Calculated properties

Compound, Space group, Case, Theory, Conduction band minimum below the vacuum level [eV]
thallous iodide, -, "thin (110)-oriented layer, about 15 Å thick", LDA, 4.05
Ga1 In3 Te4, #121, "(100) face, 4.1 Å film", r2SCAN, 4.31